DFT-HSE06 gives BaIn3Mg in I-4m2, tetragonal a DOS near EF (about ±0.2 eV) of 0.263 states/eV per atom.
N12 predicts that Ca2MnRh3 in R-3m, rhombohedral has a total magnetic moment per atom of 0.0 μ_B/atom.
SevenNet-l3i5 (machine-learned potential) gives NiPdSn2 in P4mm, tetragonal (remark: without LO-TO splitting) a highest-frequency Γ mode without LO–TO splitting of 215 1/cm.
DFT-HSE06 gives Mo2TaNbAs6 in Cm (at 3 GPa) a calculated energy gap of 0.0 eV.